vacant O site in amorphous InGaZnO4, N = 168 atoms, sample 7, EF − E_CBM = 0, with respect to ½O2 | HISS (remark: a learned potential made the glass; not checked against measurements; corrected for the glass's own relaxation) | E_f + Em (lowest formation energy, long-range migration barrier), q = +2: 4.41 eV
amorphous SiO2 surface with 4.1 OH nm⁻², etch step (*O)3Si(OH) + HF(g) + MeOH(g) → (*O)3SiF + CH3OH(g) + H2O(g) (HF replacing OH, with MeOH as the proton's relay), starting geometry around one Si atom: Si-O bonds of 1.59, 1.61, 1.64 and 1.65 Å, in a cell of 1.45 nm² | transition-state theory on HSE06-D3(BJ)//r²SCAN+rVV10 (remark: r2SCAN+rVV10 missed its lab check on barriers; one patch of a glass that a learned potential made; one site of one small amorphous model; the products lie above the transition state; the surface is metastable, as it has a lower form) | lg(k/s⁻¹) at 25 °C, reactant already adsorbed: -6.8 | lg(k/s⁻¹) at 250 °C, reactant already adsorbed: 1.2 | lg(k/s⁻¹) at 600 °C, reactant already adsorbed: 5.5
monoclinic HfO2 [P21/c], V_O, charge +1, spin 1/2, on the O site with 3 Hf at a mean 2.08 Å, about C1 symmetry, nucleus: Hf with 6 O at 2.03 to 2.22 Å, with the most spin | DD-PBE0 on HSE06 geometries (remark: hardly checked against measurements for such a metal; the orbital term is left out, and may be large; the isotropic part lacks core polarization) | ¹⁷⁷Hf isotropic hyperfine parameter a_iso: 143 MHz | ¹⁷⁷Hf anisotropic hyperfine parameter b (A∥ = a + 2b): 12.5 MHz